Ge5Si4C3 (space group Pm) by TM (remark: doubtful: it includes the strain energy of another functional's geometry) => formation energy from the elements 0.37 eV atom⁻¹
TaMoN (space group P4/nmm, no. 129), -2% uniaxial strain along [001] by vdW-DF3-opt2 => D(E) averaged from about 0.2 eV below to about 0.2 eV above EF 0.283 states/eV per atom
ordered Mg0.2Hg0.4Zn0.4S (space group C222_1, no. 20) by PET-OMAD-S (machine-learned potential) => formation energy from the elements -0.68 eV atom⁻¹
AuSn4InSb4 (space group P2, no. 3), at 1.5 GPa by PBEsol => computed electronic band gap 0.00 eV